Crystal & System & Method & Remark & ΔE$_{mix}$ vs. isostructural 2D C and 2D Si [meV atom⁻¹] \\
\hline
C5 Si3 & freestanding sheet & GFN1-xTB (tight binding) & doubtful: the cell and its end members may not have kept one structure & 255.6 \\